compound	space group	measured	theory	ΔH_f [eV atom⁻¹]
CoRhF6	P-1	-	r2SCAN+U	-1.98
PbSb2O6-type CaSb2O6	P-31m	-	PBE	-1.85
B1 Be1 Cr1	Cmcm, no. 63	-	PBE	-0.30
O7 Ti12	R3̄, no. 148	-	r²SCAN	-2.13
RbFeS2	C2/c	-	r²SCAN	-1.06
Cl1 Cu1 Te2	P2₁/c, no. 14	-	r2SCAN+rVV10	-0.37
Co1 O4 V1	I4/mmm, no. 139	-	r2SCAN+U	-1.64
cesium hexachlorocerate(IV) (Cs₂CeCl₆)	I4/m, no. 87	Cs2CeCl6 (phase not stated): formation enthalpy = -1974.1 kJ/mol (298 K)	PBE	-2.11
As1 Au1 Ba2	P2₁/m, no. 11	-	r²SCAN	-1.12
dicalcium ferrite (Ca₂Fe₂O₅)	P4/mmm, no. 123	Ca2Fe2O5 (Pnma): formation enthalpy = -2.4636 eV/atom (298 K)	r2SCAN+U	-2.36
F4 H2 O2 Sr3	I4/mmm, no. 139	-	r2SCAN+rVV10	-3.23
AgCuBr4	P42/m	-	r2SCAN+rVV10	-0.23
LiNb3N4	Pnnm	-	r²SCAN	-1.33
Mo3 V1	Fm3̄m, no. 225	-	r²SCAN	-0.10
double perovskite Cs2NaFeCl6	Fm-3m	-	r2SCAN+rVV10	-1.92
Cs2 I6 Mo1	Amm2, no. 38	-	r2SCAN+rVV10	-0.98